According to BEEF-vdW, CuAgIn2Te4 [Pm] (remark: doubtful: it includes the strain energy of another functional's geometry) has an AgInTe2–CuInTe2 mixing energy (Pmn21 endmembers as reference) of 2.001 meV atom⁻¹.